a free-standing (101) film of 6 cation layers cut from polar orthorhombic (Pca21) Hf0.5Zr0.5O2, polar axis c, Hf and Zr in alternate planes, 1×2 cell, with 1 × (O²⁻ added on the positive face and O²⁻ taken off on the negative face) per 74 Å² cell / PBEsol on r2SCAN+rVV10 geometries (remark: not checked against measurements; the bare film is only metastable) / E(film with charges on its faces) − E(bare film), per charge pair: -1.121 eV
unsupported (101) nanosheet comprising 8 cationic layers of orthorhombic Pca21-HfO2, polar axis: c, surface substitution: O by NH, 3 per face, cell area: 36 Å² / one-shot HSE06 on r2SCAN+rVV10 orbitals and geometries (remark: not checked against measurements; includes the effect of the field from its faces' net charge; the bare film is only metastable; it may have no barrier to the lower form; only metastable) / E(products) − E(reactants) per O replaced by NH when the bare slab reacts with NH3 and liberates H2O: 0.825 eV
unsupported (101) nanosheet comprising 6 cationic layers of orthorhombic Pca21-ZrO2, spontaneous polarization along c, positive termination takes up 1 OH⁻ and negative termination 1 H⁺, both per 37 Å² / r2SCAN on r2SCAN+rVV10 geometries (remark: not checked against measurements; the bare film is only metastable) / reaction energy ΔE per +/− charge pair deposited on the surfaces of the adsorbate-free slab, with H2O as reactant (negative if downhill): -2.834 eV